chalcopyrite MgGeP2 was studied in r2SCAN, where its calculated Kane energy at the minimum direct band gap equals 0.00 eV.